DFT results

With PBEsol, we obtain for the (110) surface of Fe2PtPd [Pmmm] (4.3 Å film) a work function of 4.98 eV.
Calculations on a (010) slab of iron cobalt boride (FeCoB2) [Pmc2_1, No. 26] (3.9 Å thick layer) with PBEsol yield a γ_surf of 3.31 J/m².